DFT results

gaseous NCl2, name: nitrogen dichloride by binary-encounter-Bethe (BEB) theory on Hartree-Fock orbitals with an ωB97M-V threshold (remark: not checked against measurements) -> total electron ionization (EI) cross-section maximum 7.53 Å², peak position of the electron-impact ionization cross section 76 eV
Pd₂N (space group Pnnm, #58) by rev-vdW-DF2 (remark: has imaginary modes) -> ω_max (no LO–TO splitting) 552 1/cm, zero-point energy 0.031 eV/atom, phonon entropy at 298 K per mole of formula units 114.1 J/(mol K)
amorphous oxide with a metal composition of In:Ga:Zn = 1:1:2, In atom (neighbours O at 2.06, 2.14, 2.16, 2.21 and 2.26 Å; nearest metal Zn at 3.03 Å; 2.11 Å from the defect) at an O vacancy (charge +1; the missing O was bonded to 1 In, 1 Ga and 2 Zn; nearest metals Zn at 1.8 Å, Zn at 2.1 Å, In at 2.1 Å, Ga at 2.4 Å and Zn at 3.5 Å) by HSE06 on r²SCAN geometries (remark: not checked against measurements; a learned potential made the glass; it may ionize in a larger cell; this method's Ga and In couplings were 30 to 70% too small in two measured radicals; the isotropic part lacks core polarization; this form is never the stable one in HSE06) -> ¹¹⁵In isotropic hyperfine coupling constant 251 MHz, ¹¹⁵In HFCC (smallest-magnitude principal component) 242 MHz, A_mid(¹¹⁵In) (hyperfine principal value of intermediate magnitude) 243 MHz, principal value of A(¹¹⁵In) with the largest magnitude 269 MHz
monoclinic zirconium(IV) oxide, N_O-Hᵢ complex, charge -1, spin 1/2, on the O site with 3 Zr at a mean 2.09 Å, about C1 symmetry, nucleus: H with 1 N at 1.03 Å and 2 Zr at 2.41 to 2.49 Å, part of the defect, 2.41 Å from the atom with the most spin by HSE06 hybrid DFT (remark: this charge is never the stable one) -> ¹H isotropic hyperfine coupling constant 6.15 MHz, ¹H anisotropic hyperfine constant b (A∥ = a + 2b) 2.13 MHz, atomic spin population (Voronoi partitioning) 0.012 electrons, atomic s spin population ρs (PAW sphere) 0.001 electrons
amorphous InGaZnO4 of low density (5.24 g/cm³), Zn atom (bonded to 4 O; 3.98 Å from the defect) at an O vacancy holding one H (charge +1; as H on metal; the missing O was bonded to 1 In, 1 Ga and 1 Zn; nearest metals Zn at 1.8 Å, In at 2.0 Å, Ga at 2.8 Å, Zn at 3.0 Å and Zn at 3.3 Å) by LAK on r²SCAN geometries (remark: such values missed their lab check; a learned potential made the glass; the structure isn't a minimum in HSE06) -> zinc-67 quadrupolar coupling C_Q -14.0 MHz
fcc Cu(100) substrate with a thin melt-and-quench SiO₂ coating, layer of 38 atoms per nm², mean of 2 samples, 102 Å² surface cell by r2SCAN meta-GGA (remark: a learned potential made the layer) -> average interfacial Cu-O bond length (added atoms to substrate) 2.04 Å, average interfacial Cu-Si bond length (added atoms to substrate) 2.68 Å
amorphous SiO₂ surface with an OH density of 4.1 nm⁻², reaction O-[C3H9Si]* + Ru(EtCp)2 → O-Ru(EtCp)* + [C3H9Si]EtCp (Ru(EtCp)2 = bis(ethylcyclopentadienyl)ruthenium) at a full inhibitor layer of hexamethyldisilazane (bound by SiMe3(NHSiMe3) + H* → SiC3H9* + SiC3H11N; 2.8 per nm²), 1.45 nm² cell by optB88-vdW//r²SCAN+rVV10 (remark: not checked against measurements; from a constrained structure, not a true saddle; one patch of a glass that a learned potential made; the slab has a lower form) -> TS energy relative to separated reactants 3.29 eV, reaction barrier from the adsorbed state 4.10 eV
Au₂Y (space group I4/mmm, #139) by r2SCAN meta-GGA (remark: not checked against measurements) -> squared Drude plasma frequency (ħω_p)² along a 23.0 eV², square of the intraband plasma energy along the c axis 26.1 eV²
germanium (Ge) (space group Fd3̄m, #227), in shear on (111) along [11-2], other stresses relaxed by r2SCAN meta-GGA -> true shear stress τ at γ = 1.4% 0.64 GPa, true shear stress τ at γ = 3.5% 1.57 GPa, true shear stress τ at γ = 7% 2.93 GPa, true shear stress τ at γ = 10.5% 4.10 GPa, true shear stress τ at γ = 14% 4.97 GPa, true shear stress τ at γ = 17.5% 5.56 GPa
amorphous Al₂O₃ surface with an OH density of 7.2 nm⁻², reaction [CHO2]* + MoO2Cl2 → Cl* + [CHO2]MoO2Cl* at a full inhibitor layer of HCOOH (bound by HCOOH + OH* → CHO2* + H2O; 4.5 per nm²), 1.11 nm² cell, gas at 10 Pa by transition-state theory on rev-vdW-DF2//r²SCAN+rVV10 (remark: not checked against measurements; an unconfirmed saddle; one patch of a glass that a learned potential made; other bonds change too; the product can fall back, so it assumes a further step that takes 1 s; the slab has a lower form; with estimated vibrations) -> lg(r_net / s⁻¹) per site, competing pathways excluded, T = 250 °C -11.0, lg(r_net / s⁻¹) per site, competing pathways excluded, T = 400 °C -11.7, lg(r_net / s⁻¹) per site, competing pathways excluded, T = 550 °C -12.1
wurtzite-structure ZnO with 4.17% of its cation sites occupied by Be, stress-free, one quasi-random Zn46Be2O48 cell, single domain by DFT (PBEsol) (remark: not checked against measurements) -> elastic constant C11 207 GPa, elastic constant C12 123 GPa, elastic constant C13 110 GPa, elastic constant C33 223 GPa, elastic constant C44 38 GPa
amorphous oxide with a metal composition of In:Ga:Zn = 2:1:1, O atom (bonded to 1 In, 1 Ga and 1 Zn; 3.21 Å from the defect) at interstitial H (charge +1; as a hydroxyl; nearest metals Zn at 2.4 Å, Ga at 2.5 Å, In at 2.7 Å, Zn at 2.8 Å and Ga at 3.1 Å) by r2SCAN meta-GGA (remark: not checked against measurements; a learned potential made the glass; without the cell's charged background, about 0.2 eV higher per unit of positive charge; with the core hole its sign may differ) -> O 1s XPS binding energy shift (initial-state approximation) referenced to the mean of all O sites in the defect-free film -0.08 eV, initial-state O 1s core-level binding energy shift relative to the same atom in the defect-free structure 0.09 eV
amorphous Al2O3 on amorphous Si3N4, Al atom (bonded to 5 O at 1.80 to 1.91 Å; 5.3 Å into the amorphous Al2O3 from the interface) in a stack by r²SCAN ΔSCF on HSE06 geometries (remark: atoms' shifts narrowly missed their lab check; one small model of the interface; the frozen core made Al's shifts 12% off in test molecules) -> Al 2p XPS peak shift towards higher binding energy from the average position inside the amorphous Al₂O₃ -0.13 eV
encounter complex in the gas-phase silyl-transfer reaction between RhCl(PF₃)₂ and Si₂H₆ yielding Rh(SiH₃)(PF₃)₂ and SiH₃Cl, singlet by ωB97M-V//ωB97X-D3(BJ) (remark: not checked against measurements) -> relative enthalpy at 298 K (vs. separated reactants) -134.9 kJ/mol
Al(CH₃)₂* → Al(CH₃)* + CH₃* on Ru(101̄1) by rev-vdW-DF2 -> Al–C distance in the transition state, breaking bond 2.49 Å, absolute value of the transition-state imaginary frequency, frozen slab 76 1/cm, net Bader charge on the adsorbate in the activated complex 0.82 e, ΔZPE‡ (forward) -0.01 eV
tantalum monophosphide (TaP) (space group I4₁md, #109), freestanding (100) thin film (t = 0.5 nm), 3 atomic layers, 300 K, current along [001] by r2SCAN meta-GGA (remark: not checked against measurements; magnetic here, unlike the bulk, perhaps spuriously) -> ballistic Landauer conductance per unit width at μ − EF = -0.2 eV 1.59 G₀/nm, ballistic Landauer conductance per unit width at μ − EF = -0.1 eV 1.57 G₀/nm, ballistic Landauer conductance per unit width at μ − EF = +0.1 eV 1.28 G₀/nm, ballistic Landauer conductance per unit width at μ − EF = +0.2 eV 1.25 G₀/nm
Sb single atom on free-standing 1L h-BN with a four-atom vacancy cluster (one N plus three neighbours) terminated by 6 H, one per rim atom, at the transition state for passing through by r²SCAN+rVV10 -> normal distance to the central plane of the 2D layer 0.14 Å, QTAIM charge of Sb -0.02 e, site-projected moment of Sb (Hirshfeld scheme) 0.63 μ_B, net magnetic moment (spin) 1 μ_B, shortest Sb-N distance 2.36 Å, energy cost of deforming the sheet 1.50 eV
monoclinic HfO2 (space group P21/c), interstitial Fe, charge +3, spin 3/2, about Ci symmetry, nucleus: Hf with 7 O at 2.03 to 2.23 Å, 3.01 Å from the atom with the most spin, mean of 2 alike by PBEsol on HSE06 geometries -> atomic spin population (Voronoi partitioning) 0.002 electrons
the gas-phase dissociative ionization e⁻ + CH3CF3 → CH3CF2⁺ + F + 2 e⁻, parent molecule: 1,1,1-trifluoroethane by CCSD(T)//ωB97X-D3(BJ) -> thermodynamic threshold energy at 0 K 13.21 eV
MoCl₅ adspecies on the Si termination of Mo₃Si(110) by RPBE//rev-vdW-DF2 (remark: the same calculation in rev-vdW-DF2 missed its lab check on binding energies) -> ΔG of adsorption at 200 °C and a pressure of 10 Pa, harmonic adsorbate model -0.54 eV, ΔG of adsorption at 300 °C and a pressure of 10 Pa, harmonic adsorbate model -0.25 eV, ΔG of adsorption at 400 °C and a pressure of 10 Pa, harmonic adsorbate model 0.04 eV
clean Si(100)-p(2×2) with buckled dimers, one impact of a neutral 25 eV Ar atom, incident along the normal, aimed at a point 0.1 Å from the middle of the widest gap between the top atoms, on a line that passes 2.00 Å from Si 1.4 Å below the top and 0.10 Å from Si 2.7 Å below the top, slab at 0 K, depths below the host's highest atom, negative above it by r²SCAN molecular dynamics (remark: one trajectory, not a mean) -> slab kinetic energy at 36 fs 4.59 eV, slab kinetic energy at 50.5 fs 14.87 eV, slab kinetic energy at 214.5 fs 6.21 eV, slab kinetic energy at 382.5 fs 4.29 eV, slab kinetic energy at 547.5 fs 3.01 eV, slab kinetic energy at 682.5 fs 2.48 eV
t-phase ZrO₂ (space group P42/nmc) with 6.25 cation% La and 6.25 cation% V, stress-free, one quasi-random Zr28La2V2O64 cell by HSE06 hybrid DFT (remark: the same calculation in r2SCAN+rVV10 missed its lab check; the tetragonal cell is distorted, and is tetragonal only on average) -> mean static dielectric constant at fixed strain 40.2, lowest principal static κ at fixed strain 25.3, intermediate principal static dielectric constant at constant strain 45.2, ε_max^S (static, largest principal value) 50.0
h-BN-like Al₀.₆₇Sc₀.₃₃N with 2.08% B substitution on the cation sublattice, layers constrained to be planar, stress-free, one quasi-random Al31Sc16BN48 cell by DFT (PBEsol) (remark: not checked against measurements) -> a 3.412 Å, c-axis lattice parameter 4.303 Å
[MoCl(OH)₄(H₂O)]⁻ dissolved in water, distorted octahedral, triplet by B3LYP-D4/C-PCM with no outer waters -> highest harmonic frequency 3829 1/cm
ZB gallium monoarsenide, Tiᵢ, in the lowest form on its migration path by DFT (PBEsol) (remark: the same calculation in r2SCAN missed its lab check) -> P_min (q = +2, EF at VBM), lowest principal value of the elastic dipole tensor Pij (P > 0 for expansion) 5.9 eV, intermediate principal value of the elastic dipole tensor (positive = expansive) for charge state +2, Fermi level at the VBM 5.9 eV, P_max(q = +2, EF = E_VBM), largest eigenvalue of the elastic dipole tensor (positive = expansion) 6.8 eV
amorphous W₂C (a-W₂C), without spin by r2SCAN meta-GGA (remark: not checked against measurements; a learned potential made the glass) -> mass per unit volume 16.52 g/cm3, density of states at the Fermi level 0.44 states/(eV atom)
gaseous CoF2Cl⁻, anion of: chlorodifluorocobalt by ωB97M-V//ωB97X-D3(BJ) -> spin multiplicity of the ground state 4
gas-phase reaction Pt(acac)2 + NH3 → Pt(NH2)(acac) + Hacac, acac: acetylacetonato by PBE0-D3(BJ) (remark: not checked against measurements) -> ΔrH(298 K) 153.8 kJ/mol, reaction entropy at 298 K and 1 bar 66 J/(mol K)
one W atom on free-standing monolayer h-BN with a six-atom hole (one ring) whose 6 rim atoms each carry one H by RPBE on r²SCAN+rVV10 geometries (remark: not checked against measurements; the top is a crossing of two electronic states; a trap on the path costs more to leave; assumes that the spin changes freely) -> trans-sheet penetration energy barrier measured from the as-landed position 0.22 eV
polar orthorhombic Hf₀.₇₅Zr₀.₂₅O₂ (space group 29) with cation-site Ga at 6.25% and compensating O vacancies on 1.56% of the O sublattice, stress-free, one quasi-random Hf23Zr7Ga2O63 cell, single domain, axis 1 the long one and 3 along the polarization as counted from fluorite by HSE06 hybrid DFT (remark: not checked against measurements) -> piezoelectric tensor component d33 -1.2 pm/V, piezoelectric tensor component d31 -5.8 pm/V, piezoelectric tensor component d32 -1.9 pm/V, piezoelectric tensor component d15 -6.1 pm/V, piezoelectric tensor component d24 8.6 pm/V, effective thin-film piezoelectric constant d33,f, clamped in plane, along c -3.07 pm/V
beta-gallium sesquioxide, V_O-V_O complex, on the O site with 3 Ga neighbours at a mean 1.87 Å and the O site with 3 Ga neighbours at a mean 1.87 Å, net spin 1 μB at charge +1 and 0 μB at charge 0, in a metastable form at charge +1 by HISS + one-dimensional multiphonon theory with HSE06 coupling (remark: one charge is never the lowest (negative U); other routes probably dominate; such values missed their lab check badly, and real capture can be far faster) -> electron trapping cross-section at 300 K, direct multiphonon mechanism, trap charge +1 before capture 5.2e-16 cm²
the aqueous cleavage of the Si-O bond of Si(OH)F2-OSiH3 (a cluster model of SiO2) by F⁻ with NH4⁺, 3 further explicit waters, etchant at 1 mol/L, its parts already together, associative path by PBE0-D3(BJ)/SMD//B3LYP-D4 (remark: this method missed its lab check) -> G_rel of the reactant complex (RC) at 25 °C, with the infinitely separated reactants set to zero 4.8 kJ/mol, first transition-state free energy referenced to the reactants at infinite separation (silicon–fluorine bond formation, 25 °C) 21.8 kJ/mol, relative Gibbs energy of intermediate 1 (adduct, 25 °C, separated reactants = 0) -8.5 kJ/mol, ΔG(separated reactants → transition state 2) for forming the Si–O bond at 25 °C 26.1 kJ/mol, Gibbs energy ΔG of the 2nd intermediate (addition complex) relative to the infinitely separated reactants at 25 °C 22.4 kJ/mol, G(TS3, 3 H transfers) − ΣG(isolated reactants) at 25 °C 50.1 kJ/mol